Calculated properties

Q: What does TASK give for a near-interface N DB (backed by 2 Si) in the SiO2/Si3N4 stack (5.1 Å into the amorphous Si3N4 from interface 1) (remark: one site in one model; the glass itself may hold the carrier; the same calculation in HSE06 missed its lab check)?
A: The (0/-1) charge transition level above the a-Si3N4 VBM is 0.66 eV and the (-1/-3) charge transition level above the a-Si3N4 VBM is 3.58 eV.